| Compound | Space group | Theory | Result |
|---|---|---|---|
| Au2TiSn | P4/mmm, #123 | DFT (r2SCAN) | resistivity–mean free path product along the worst axis 37.1 ×10⁻¹⁶ Ω m² |
| Ti8Ir7Al15 | Imm2, #44 | DFT (r2SCAN) | resistivity–mean free path product along the worst axis 43.9 ×10⁻¹⁶ Ω m² |
| Y3Mg3Rh2Au | P-62m, #189 | DFT (r2SCAN) | resistivity–mean free path product along the worst axis 30.5 ×10⁻¹⁶ Ω m² |
| Ag3Co2Cl8 | C2/m, #12 | r2SCAN+U | resistivity–mean free path product along the worst axis 91.1 ×10⁻¹⁶ Ω m²; current spin polarisation P 66 % |